DFT results

transition-state theory on r²SCAN+rVV10 predicts that the reaction O-H* + Ru(EtCp)2 → O-Ru(EtCp)* + EtCpH (Ru(EtCp)2 = bis(ethylcyclopentadienyl)ruthenium) at a full inhibitor layer of dichlorodimethylsilane (bound by SiMe2Cl2 + H* → SiC2H6Cl* + HCl; 2.8 per nm²) on a-SiO2 with a surface OH coverage of 4.1 per nm² (1.45 nm² cell, gas at 10 Pa) (remark: not checked against measurements; one patch of a glass that a learned potential made; the slab has a lower form; with estimated vibrations) has a log10 k in s⁻¹ for the product desorption step at 250 °C of 10.6 and a log10 of the reaction probability at 250 °C of -24.5.
transition-state theory on r²SCAN+rVV10 gives the reaction O-H* + MoO2Cl2 → O-MoO2Cl* + HCl at a full inhibitor layer of 1,3-diisopropylimidazol-2-ylidene (bound by IiPr → IiPr*; 0.9 per nm²) on a-Al2O3 with a surface OH coverage of 7.2 per nm² (1.11 nm² cell, gas at 10 Pa) (remark: not checked against measurements; one patch of a glass that a learned potential made; the slab has a lower form; with estimated vibrations) a log10 k in s⁻¹ for the product desorption step at 400 °C of 10.0 and a log10 of the reaction probability at 400 °C of 0.0.